Crystal	Symmetry	System	Method	Remark	Result	experiment
rhombohedral RbScTe₂	R3̄m	(112̄0) face, 10.6 Å film	r2SCAN+D3(BJ)-ATM	-	ionization potential (IP) 4.3 eV	-
orthorhombic Mg₃NiO₄	Cmmm	-	r2SCAN	-	Voigt–Reuss–Hill shear modulus 127.8 GPa; VRH-averaged elastic modulus E 309.4 GPa; maximum site-projected spin moment 1.668 μB; Voigt-Reuss-Hill Poisson ratio ν_VRH 0.211; longitudinal acoustic velocity (polycrystalline average) 8.897 km/s; polycrystalline shear wave velocity 5.385 km/s	-
trigonal AuAgCuIn	P3m1	(112̄0) face, 8.9 Å film	HSE06	-	E_vac − EF 4.3 eV	-
orthorhombic Sc₆Zn₅Sn	Cmmm	(010) face, 21.3 Å film	HSEsol	doubtful: it includes the strain energy of another functional's geometry	surface formation energy 1.6 J/m^2	-
tetragonal RuPt₄Pd₃	I4/mmm	-	MACE-MPA-0 (machine-learned potential)	-	lowest ω_opt(Γ) (< 0 if imaginary) 80.99 1/cm	-
cubic PuO₂	Fm3̄m	substitutional Cl on the O site, 1 in 16	r2SCAN	doubtful: it includes the strain energy of another functional's geometry	energy of substitution 4.1 eV	-
tetragonal MgBeSn₂P₄	I4̄	-	LDA	doubtful: it includes the strain energy of another functional's geometry	formation energy -0.2 eV atom⁻¹	-
orthorhombic CoNiSi₄	Pmmn	(100) face, 5.6 Å film	r2SCAN	-	⟨dNN⟩ 2.290 angstrom; height difference between the highest and lowest nuclei in the film 3.859 angstrom; smallest interatomic separation 2.277 angstrom	-
orthorhombic BaAuGe₂	Cmcm	(001) face, 6.7 Å film	SevenNet-0 (machine-learned potential)	-	surface formation energy 0.5 J/m^2	-
trigonal In₆N₃PAs₂	P31m	-	PBEsol	-	DOS near EF (about ±0.4 eV) 0.155 states/eV per atom; Voigt–Reuss–Hill shear modulus 26.24 GPa; VRH-averaged elastic modulus E 70.94 GPa; elastic constant C11 110.9 GPa; elastic constant C12 62.94 GPa; elastic constant C13 54.86 GPa	-
tetragonal Sc₂WRh₉	P4/mmm	substitutional Mo on the W site, 1 in 4	PBEsol	-	DOS near EF (about ±0.4 eV) 0.877 states/eV per atom	-
tetragonal Pt₂Pd₃	I4/mmm	substitutional Au on the Pd site (next to 8 Pd and 4 Pt), 1 in 15	PBEsol	-	energy of substitution 0.0 eV	-
Fe2CoNi	Pmmm	-	PBEsol	-	magnetic moment per atom 1.8 μ_B/atom	-
Eu	P63/mmc	-	HSE06	-	magnetic moment per atom 7.8 μ_B/atom	-
monoclinic CoTeI	C2/m	-	TM	-	average electron effective mass 0.50 m_0	-
orthorhombic Nb₃TaC₃	Cmcm	-	r2SCAN	-	DOS near EF (about ±0.4 eV) 0.434 states/eV per atom	-
hexagonal MoAs	P6̄m2	(112̄0) face, 8.3 Å film	HSE06	-	E_vac − EF 4.6 eV	-
tetragonal EuGa₄	I4/mmm	(100) face, 6.5 Å film	HISS	doubtful	DOS near EF (about ±0.2 eV) 0.400 states/eV per atom; electron spin polarization in an energy window around EF -11.91 %	-
hexagonal Fe₂Co	P6̄m2	(112̄0) face, 4.9 Å film	r2SCAN	doubtful	E_vac − EF 3.8 eV	-
BeZnS₂	-	slab model of the (010) surface, about 12 Å thick ({10-10} on the underlying hexagonal axes), with Te for the outermost S	HSEsol	-	EA 2.7 eV	-
cubic ZnO₂	Pa3̄	(110) face, 6.9 Å film	r2SCAN	-	ionization potential (IP) 5.9 eV	-
MnCoGe	P-62m	(10-10) surface, 10.5 Å film	PBEsol	-	⟨dNN⟩ 2.366 angstrom; height difference between the highest and lowest nuclei in the film 9.167 angstrom; smallest interatomic separation 2.288 angstrom	-
orthorhombic CuSbSe	Pnma	(010) face, 4.1 Å film	MACE-MPA-0 (machine-learned potential)	-	surface formation energy 0.3 J/m^2	-
Zr3SnN	Cmcm	C substituting for N, 1 in 6	MACE-MPA-0 (machine-learned potential)	-	energy of substitution 1.5 eV	-
tetragonal MgGa₃	I4/mmm	-	BEEF-vdW	-	DOS near EF (about ±0.4 eV) 0.360 states/eV per atom	-
tetragonal Nb₂Pd	P4/nmm	substitutional Hf on the Nb site (next to 13 Nb and 1 Pd), 1 in 16	PBEsol	-	energy of substitution 0.3 eV	-
ilmenite MgTiO₃	-	-	r2SCAN	-	calculated maximum gap around the Fermi energy 4.056 eV; calculated energy of the lowest unoccupied state relative to the highest occupied state 4.056 eV	band gap 3.7 eV (298 K)
SrMgPd5P2	P4/mmm	neutral Mg-on-P antisite, 36-atom cell	r2SCAN-L	-	DOS near EF (about ±0.4 eV) 0.355 states/eV per atom	-
orthorhombic ScHfAg	Pnma	-	WC	doubtful: it includes the strain energy of another functional's geometry	formation energy -0.1 eV atom⁻¹	-
tetragonal Y₂Pd₂Ga	P4/mbm	(100) face, 11.2 Å film	r2SCAN+D3(BJ)-ATM	-	calculated energy band gap 0.0 eV	-
Cu4Hg2Si2Te5S3	P1	-	HSE06	-	mixing energy relative to Cu₂HgSiS₄ and Cu₂HgSiTe₄ in the Pmn21 structure 35.60 meV per atom	-
α-Cu₂V₂O₇	-	(010) face, 15.2 Å film	HISS	not the ground state	ionization potential (IP) 8.5 eV	-